Calculated properties

crystal, space group, system, theory, remark, result
InGaZnO4 (IGZO), P2/m, "complex formed by magnesium replacing zinc and a fluorine interstitial defect (Mg_Zn–F_i), Ga and Zn ordered in rows, charge 0, spin 1/2, about C1 symmetry, nucleus: In with 6 O at 2.16 to 2.23 Å, 5.09 Å from the atom with the most spin", DFT-HSE06, "a lower, rearranged state exists", quadrupolar coupling constant C_Q of ¹¹⁵In 193 MHz; η_EFG 0.49; atomic spin population (Voronoi partitioning) -0.001 electrons
bixbyite indium oxide, -, "magnesium replacing indium (MgIn), charge 0, spin 1/2, on the In site with 6 O at a mean 2.19 Å, about C2 symmetry, nucleus: In with 6 O at 2.12 to 2.23 Å, 2.23 Å from the atom with the most spin, mean of 2 alike", PBEsol on HSE06 geometries, "a lower, rearranged state exists", quadrupolar coupling constant C_Q of ¹¹⁵In 127 MHz; atomic spin population (Voronoi partitioning) -0.003 electrons